Calculated properties

O at the coincidence interface of Ir(111) with N-terminated TiN(111), one solute atom per 1.02 nm², matched at 16:13 surface cells, rotated by 13.9°, TiN strained by 0.8% and 0.8% by r²SCAN (remark: not checked against measurements; an idealized interface, with no sites tried inside the TiN) => solute segregation energy to the free Ir fracture surface relative to a substitutional site in bulk Ir (negative if bound) -4.57 eV
amorphous indium gallium zinc oxide with an atomic ratio of In:Ga:Zn = 5:1:6, O atom (bonded to 1 In, 1 Ga and 2 Zn; 3.54 Å from the defect) at an O vacancy holding one H (charge +1; as H on metal; the missing O was bonded to 2 In and 2 Zn; nearest metals Zn at 2.0 Å, In at 2.2 Å, Zn at 2.2 Å, In at 2.3 Å and Ga at 3.7 Å) by HSE06 on r²SCAN geometries (remark: such values missed their lab check; a learned potential made the glass) => nuclear quadrupole coupling constant C_Q of ¹⁷O 3.02 MHz
clean Rh(111), reaction O2 → O* + O* (dissociative adsorption), in-plane supercell area 0.99 nm² by rev-vdW-DF2//r²SCAN+rVV10 (remark: not checked against measurements; its electronic state is in doubt; r2SCAN+rVV10's magnetism here may be an artefact) => E_ads of the unreacted molecule (negative = bound) -1.68 eV, energy of reaction, from isolated reactants to product -4.32 eV
the reaction Al(CH3)3* → Al(CH3)2* + CH3* on Al-terminated θ-CuAl2(001) precovered with 2.2 dmap per nm², 1.83 nm² cell, dmap: 1-dimethylamino-2-propoxide by optB88-vdW//rev-vdW-DF2 (remark: the same calculation in rev-vdW-DF2 missed its lab check on clean surfaces' barriers; the surface itself rearranges; the layer rearranges into a higher form than its reference, and a lower one may exist; getting through the layer probably has a higher barrier) => activation barrier relative to the adsorbed reactant 1.06 eV, transition-state energy referenced to the vapor-phase reactant -0.22 eV
gaseous PdCp⁺, triplet, cation of: (cyclopentadienyl)palladium by ωB97X-D3(BJ) => zero-point energy 2.284 eV
h-BN (P63/mmc), Be on B's site by HSE (remark: the host's gap may be too narrow; not checked against measurements) => E(0/-) - E_VBM 0.82 eV, E_CBM - E(0/-) 4.70 eV; vs experiment: BN (cubic, F-43m): defect level above the valence band 0.23 eV (for Be, acceptor, activation energy); BN (zinc blende, F-43m): defect level above the valence band 0.3 eV (for Be, acceptor, activation energy, electrical measurements)
gas-phase dipolar dissociation e⁻ + Fe(CO)4(NH3) → Fe(CO)3(NH3)⁻ + CO⁺ + e⁻ by r²SCAN-D4//ωB97X-D3(BJ) (remark: not checked against measurements; the double hybrid and the other functionals disagree) => thermochemical onset at 0 K 14.30 eV
non-crystalline InGaZnO4 formed by cooling at 270 kelvin per picosecond, 96 O atoms, quenched structure 1, no defects by r²SCAN (remark: not checked against measurements; a learned potential made the glass) => site-averaged O 1s binding energy shift ΔEB without final-state effects for the 6 atoms with a first coordination shell of 2 Ga and 1 Zn, relative to the overall O average 0.03 eV, site-averaged O 1s binding energy shift ΔEB without final-state effects for the 7 atoms with a first coordination shell of 1 Ga and 2 Zn, relative to the overall O average -0.28 eV, site-averaged O 1s binding energy shift ΔEB without final-state effects for the 8 atoms with a first coordination shell of 2 In and 1 Ga, relative to the overall O average -0.13 eV, site-averaged O 1s binding energy shift ΔEB without final-state effects for the 3 atoms with a first coordination shell of 2 In and 2 Ga, relative to the overall O average 0.33 eV, avg. O 1s ΔBE vs. overall mean (initial state, 7 sites bonded to 2 In + 1 Ga + 1 Zn) 0.36 eV, site-averaged O 1s binding energy shift ΔEB without final-state effects for the 4 atoms with a first coordination shell of 2 In and 1 Zn, relative to the overall O average -0.16 eV
free-standing (110) slab of nonpolar orthorhombic (Pbcn) ZrO2 with 4 cation layers, indexed in a 5.0 × 5.6 × 5.2 Å basis, double-sided H2O adsorption, 2 per side per 39 Å² cell by LDA on r²SCAN+rVV10 geometries (remark: not checked against measurements; the Pbcn crystal isn't quite a minimum; it may have no barrier to the lower form; sensitive to the arrangement of H; only metastable) => size of the vacuum-level shift from one face to the other 0.00 eV
O vacancy with added S near the interface of SiO2 on Si3N4, z = 0.2 Å into amorphous Si3N4, with z = 0 at interface 1 by HISS (remark: one site in one model; the carrier is trapped on other atoms nearby; not checked against measurements) => E_bind of S (isolated-atom reference, positive = stable against loss of the atom), EF at the amorphous Si3N4 CBM 2.88 eV
amorphous SiO2 with 4.1 OH per nm², carrying the product of O-H* + MoOCl4 → O-MoOCl3* + HCl, H2 adsorbed, 1.45 nm² cell by r²SCAN+rVV10 (remark: one patch of a glass that a learned potential made; the slab has a lower form) => adsorption-induced change in cell dipole moment, positive with the positive end outward 0.01 e Å, zero-point energy (ZPE) contribution to the adsorption energy 0.03 eV, entropy change on adsorption (harmonic approximation, 250 °C, 1 bar) -44 J/(mol K)
slab model of the orthorhombic Pca21 Hf0.5Zr0.5O2 (001) surface (free-standing, 6 cation layers), polar c axis, alternating Hf and Zr planes, 1 NH3 adsorbed on each surface per 26 Å² cell, surfaces labeled by the as-cut polarization by r²SCAN+rVV10 (remark: not checked against measurements; the film left that phase as it relaxed, and what it became depends on the search; rough, as the bare film leaves this phase) => adsorption energy per NH3 relative to the bare film (negative if favorable) -1.335 eV
an O vacancy holding two H in amorphous In-Ga-Zn oxide (In:Ga:Zn = 2:1:1), 8 sampled sites that can trap electrons, Fermi level at the conduction band minimum by r²SCAN (remark: a learned potential made the glass; not checked against measurements) => fraction of sites for which q = +2 is the stable charge state 100 %
In in place of one Ir atom 0.7 Å below the stepped Ir(211) surface, In relaxes off the site by rev-vdW-DF2 (remark: this method missed its lab check on pure metals) => substitution energy of In for Ir (In referenced to gas-phase InH3 minus 3/2 H2, Ir to solid Ir) -3.48 eV, segregation energy E_seg with respect to the same type of site at a depth of 4.6 Å (negative if this site is favoured) -2.21 eV
clean Mo(110), Co atom (in C6H5CoO; bonded to 6 C, and to 2 Mo of the surface) of the adsorbed product of the step CoCp(CO)2 → Co(C5H5)(CO)* + CO*, adsorption density 0.89 nm⁻² by PBEsol ΔSCF on r²SCAN+rVV10 geometries (remark: not checked against measurements; the product may have lower forms; less sure for a transition metal in a compound) => core-level Co 2p3/2 binding-energy shift (relative to Co bonded to 7 C in gaseous CoCp(CO)2, after adding the adsorbate-free surface's work function) -2.80 eV
Zn grown pseudomorphically on W(100) by rev-vdW-DF2 (remark: the same calculation in r2SCAN+rVV10 missed its lab check on wetting) => ΔE per atom for adding monolayer 1 from unstrained bulk metal (< 0 for wetting) -1.31 eV, film growth energy per atom for monolayer 2, referenced to the relaxed bulk metal 0.06 eV, film growth energy per atom for monolayer 3, referenced to the relaxed bulk metal 0.10 eV, change in surface free energy from the first ML at 0 K, with the metal chemical potential set to the bulk metal -2.09 J/m2, first-layer binding energy per atom with respect to isolated gas-phase atoms (positive if bound) 2.42 eV, first-monolayer subsurface energy relative to the surface overlayer, per atom (negative if burial is favoured) 2.39 eV